{"compound": "tetragonal Zr2Si", "space_group": "#140", "system": "chromium incorporated on the silicon sublattice (Cr_Si), on 1 of 8 sublattice sites", "method": "r2SCAN meta-GGA", "density of states within about 0.4 eV of the Fermi energy [states/eV per atom]": 0.770}
{"compound": "orthorhombic Sn4AlAg3Sr2", "space_group": "#21", "system": "europium incorporated on the strontium sublattice (Eu_Sr), on 1 of 6 sublattice sites", "method": "DFT (PBEsol)", "ΔE_sub [eV]": 0.0}
{"compound": "orthorhombic ordered YGa1.5Al1.5", "space_group": "#47", "system": "neutral aluminum antisite on the yttrium site (Al_Y), 32-atom simulation cell", "method": "r2SCAN meta-GGA", "avg. 1NN radial relaxation around the defect (+ outward, − inward) [angstrom]": -0.120, "maximum host-atom displacement [angstrom]": 0.138}
{"compound": "monoclinic SnVS4", "space_group": "#12", "system": "atomically thin sheet, 2-layer", "method": "HISS", "ionisation energy [eV]": 7.0}
{"compound": "Ca3NTe", "space_group": "Pm-3m", "system": "neutral N interstitial, 40-atom cell, from the pure elements", "method": "r2SCAN meta-GGA", "defect formation energy [eV]": -1.0}
{"compound": "β′-MoO3", "space_group": "#14", "method": "RS-DDH", "calculated maximum gap around the Fermi energy [eV]": 3.083, "calculated E_LUMO − E_HOMO [eV]": 3.083, "experimental value": "MoO3 (Pnma): band gap = 2.9 eV"}
{"compound": "Hf5IrNi2", "space_group": "Fmmm", "system": "neutral Ir-on-Ni antisite, 32-atom cell", "method": "r2SCAN meta-GGA", "density of states within about 0.4 eV of the Fermi energy [states/eV per atom]": 0.909}
{"compound": "monoclinic PtSSe", "space_group": "#6", "system": "atomically thin sheet, 2-layer", "method": "r²SCAN+D3(BJ)", "energy of cleavage [J/m^2]": 0.5}
{"compound": "KBe4As3", "space_group": "P4/mmm", "system": "neutral K vacancy, 32-atom cell", "method": "PBEsol+D3", "remark": "doubtful", "net magnetic moment of the simulation cell (spin only) [Bohr magnetons]": 0.000, "largest on-site spin moment [Bohr magnetons]": 0.000}
{"compound": "monoclinic Al4In3ScN8", "space_group": "#5", "system": "neutral scandium antisite on the indium site (Sc_In) (site 2 of 2), 32-atom simulation cell", "method": "DD-r²SCANH", "calculated maximum gap around the Fermi energy [eV]": 3.877, "calculated E_LUMO − E_HOMO [eV]": 3.877}
{"compound": "NbVW2", "space_group": "F-43m", "method": "r2SCAN meta-GGA", "density of states within about 0.4 eV of the Fermi energy [states/eV per atom]": 0.856}
{"compound": "C", "space_group": "R-3m", "system": "P substituting for C (site 1 of 2), 1 in 64", "method": "rVV10", "remark": "doubtful: the moment doesn't fit the electron count, so bands are partly filled on this k-mesh", "net magnetic moment of the simulation cell (spin only) [Bohr magnetons]": 0.605, "largest on-site spin moment [Bohr magnetons]": 0.043}
{"compound": "tetragonal AlGa4Rh", "space_group": "#140", "method": "MS2", "density of states within about 0.4 eV of the Fermi energy [states/eV per atom]": 0.352}
{"compound": "TaNbN", "space_group": "P-3m1", "system": "W substituting for Nb, 1 in 8", "method": "HSE06 hybrid DFT", "ΔE_sub [eV]": 1.7}
{"compound": "orthorhombic Zn7S3Te4", "space_group": "#44", "method": "HSE06 hybrid DFT", "lattice constant a [angstrom]": 4.133, "unit-cell parameter b [angstrom]": 29.14, "c lattice constant [angstrom]": 5.777}
{"compound": "trigonal Al4InBAs6", "space_group": "#156", "system": "zinc incorporated on the indium sublattice (Zn_In), on 1 of 4 sublattice sites", "method": "r²SCAN+rVV10", "remark": "doubtful: the moment doesn't fit the electron count, so bands are partly filled on this k-mesh", "net magnetic moment of the simulation cell (spin only) [Bohr magnetons]": 0.556, "largest on-site spin moment [Bohr magnetons]": 0.044}